DFT results

Task: estimate the optB88-vdW on rev-vdW-DF2 geometries result for an ordered monolayer of the thiol C4H10S (R-SH → RS* + H*, R = butyl, H* on a surface anion) on clean (001) surface of monoclinic WO3 (remark: not checked against measurements; a small difference, which magnifies errors; at one density or more, protons moved, so the layer isn't quite the equation's product).
Answer: grafting energy per additional molecule between grafting densities of 1.84 and 3.69 nm⁻² (negative = favourable) -1.4 eV

Q: What does r²SCAN+rVV10 give for an inhibitor layer of (dimethylamino)dimethyl(octyl)silane (bound by SiMe2(nOct)(NMe2) → SiC12H28N* + ½ H2) on clean Cu(111) surface (simulation cell cross-section 1.48 nm²) (remark: this method missed its lab check on layers' densities and losses)?
A: The reaction energy per additional molecule on increasing the coverage from 0 to 0.7 nm⁻² is -1.18 eV, the reaction energy per additional molecule on increasing the coverage from 0.7 to 1.3 nm⁻² is -0.83 eV and the reaction energy per additional molecule on increasing the coverage from 1.3 to 2 nm⁻² is 0.16 eV.

Task: estimate the optB88-vdW//r²SCAN+rVV10 result for an inhibitor layer of methoxytrimethylsilane (bound by SiMe3(OMe) → SiC4H11O* + ½ H2) on TiN (100), bare (simulation cell cross-section 1.78 nm²) (remark: r2SCAN+rVV10 missed its lab check on layers' densities and losses; its electronic state is in doubt; this layer may not form).
Answer: reaction energy per additional molecule on increasing the coverage from 0 to 0.6 nm⁻² -0.76 eV, reaction energy per additional molecule on increasing the coverage from 0.6 to 1.1 nm⁻² -0.91 eV, reaction energy per additional molecule on increasing the coverage from 1.1 to 1.7 nm⁻² -0.99 eV, reaction energy per additional molecule on increasing the coverage from 1.7 to 2.2 nm⁻² -1.08 eV and reaction energy per additional molecule on increasing the coverage from 2.2 to 2.8 nm⁻² -0.09 eV

Q: What does rev-vdW-DF2//r²SCAN+rVV10 give for an inhibitor layer of bis(dimethylamino)dimethylsilane (bound by SiMe2(NMe2)2 + H* → SiC4H12N* + C2H7N) on methylated amorphous SiO2 with 2.8 Si-CH3/nm² and 1.4 OH/nm² (model of SiOCH) (simulation cell cross-section 1.45 nm²) (remark: r2SCAN+rVV10 missed its lab check on layers' densities and losses; another form might fill its gaps; one patch of a glass that a learned potential made; the slab may have a lower form)?
A: The reaction energy per additional molecule on increasing the coverage from 0 to 0.7 nm⁻² is -1.04 eV and the reaction energy per additional molecule on increasing the coverage from 0.7 to 1.4 nm⁻² is 0.32 eV.

Q: What does BEEF-vdW on rev-vdW-DF2 geometries give for an ordered monolayer of the amine C4H11N (R-NH2 → RNH2*, R = butyl) on bare Cu2O(111) (remark: not checked against measurements; a non-stoichiometric surface may be more stable; a small difference, which magnifies errors; at one density or more, not every molecule is bonded to the surface; at one density or more, includes a rearrangement of the surface)?
A: The grafting energy per additional molecule between grafting densities of 3.23 and 4.84 nm⁻² (negative = favourable) is -0.5 eV.

Q: What does rev-vdW-DF2//r²SCAN+rVV10 give for an inhibitor layer of p-toluidine (bound by toluidine → C7H8N* + ½ H2) on bare Mo(110) (1.54 nm² cell) (remark: r2SCAN+rVV10 missed its lab check on layers' densities and losses)?
A: The reaction energy per additional molecule on increasing the coverage from 0 to 0.7 nm⁻² is -3.39 eV, the reaction energy per additional molecule on increasing the coverage from 0.7 to 1.3 nm⁻² is -3.02 eV, the reaction energy per additional molecule on increasing the coverage from 1.3 to 2 nm⁻² is -2.15 eV and the reaction energy per additional molecule on increasing the coverage from 2 to 2.6 nm⁻² is 0.66 eV.

Task: estimate the r²SCAN+rVV10 result for an inhibitor layer of ethanethiol (bound by EtSH + OH* → C2H5S* + H2O) on a-Al2O3 (7.2 OH/nm²) (simulation cell cross-section 1.11 nm²) (remark: this method missed its lab check on layers' densities and losses; one patch of a glass that a learned potential made; the slab has a lower form).
Answer: reaction energy per additional molecule on increasing the coverage from 0 to 0.9 nm⁻² 0.21 eV, reaction energy per additional molecule on increasing the coverage from 0.9 to 1.8 nm⁻² 0.20 eV, reaction energy per additional molecule on increasing the coverage from 1.8 to 2.7 nm⁻² 0.08 eV and reaction energy per additional molecule on increasing the coverage from 2.7 to 3.6 nm⁻² 0.25 eV

Task: estimate the BEEF-vdW on rev-vdW-DF2 geometries result for an ordered monolayer of the sulfonic acid C6H6O3S (R-SO3H → RSO3* + H*, R = phenyl, H* on a surface anion) on clean (-111) surface of monoclinic HfO2 (remark: not checked against measurements; a small difference, which magnifies errors).
Answer: grafting energy per additional molecule between grafting densities of 2.29 and 4.58 nm⁻² (negative = favourable) -0.9 eV

Task: estimate the RPBE//r²SCAN+rVV10 result for an inhibitor layer of trichloro(propyl)silane (bound by Si(nPr)Cl3 → SiC3H7* + 3 Cl*) on clean W(110) surface (simulation cell cross-section 1.48 nm²) (remark: r2SCAN+rVV10 missed its lab check on layers' densities and losses).
Answer: reaction energy per additional molecule on increasing the coverage from 0 to 0.7 nm⁻² -3.12 eV, reaction energy per additional molecule on increasing the coverage from 0.7 to 1.3 nm⁻² -2.67 eV and reaction energy per additional molecule on increasing the coverage from 1.3 to 2 nm⁻² -0.64 eV

Task: estimate the rev-vdW-DF2 result for an ordered monolayer of the sulfonic acid C4H10O3S (R-SO3H → RSO3* + ½ H2, R = butyl) on bare Co(0001) surface (remark: not checked against measurements; a small difference, which magnifies errors).
Answer: grafting energy per additional molecule between grafting densities of 3.17 and 3.81 nm⁻² (negative = favourable) -1.1 eV and grafting energy per additional molecule between grafting densities of 3.81 and 4.76 nm⁻² (negative = favourable) -1.9 eV

Q: What does optB88-vdW//r²SCAN+rVV10 give for an inhibitor layer of ethanol (bound by EtOH → C2H5O* + ½ H2) on clean Ru(0001) surface (simulation cell cross-section 1.57 nm²) (remark: r2SCAN+rVV10 missed its lab check on layers' densities and losses)?
A: The reaction energy per additional molecule on increasing the coverage from 0 to 0.6 nm⁻² is -1.08 eV, the reaction energy per additional molecule on increasing the coverage from 0.6 to 1.3 nm⁻² is -0.98 eV, the reaction energy per additional molecule on increasing the coverage from 1.3 to 1.9 nm⁻² is -0.96 eV, the reaction energy per additional molecule on increasing the coverage from 1.9 to 2.5 nm⁻² is -0.95 eV, the reaction energy per additional molecule on increasing the coverage from 2.5 to 3.8 nm⁻² is -0.88 eV and the reaction energy per additional molecule on increasing the coverage from 3.8 to 4.4 nm⁻² is -0.91 eV.

Q: What does BEEF-vdW on rev-vdW-DF2 geometries give for an ordered monolayer of the phosphonic acid C8H19O3P (R-PO(OH)2 → RPO3H* + H*, R = octyl, H* on a surface anion) on bare monoclinic ZrO2(-111) (remark: not checked against measurements; a small difference, which magnifies errors; at one density or more, a proton has passed between the heads, so the equation gives their average form; at one density or more, protons moved, so the layer isn't quite the equation's product)?
A: The grafting energy per additional molecule between grafting densities of 2.25 and 4.51 nm⁻² (negative = favourable) is -1.5 eV.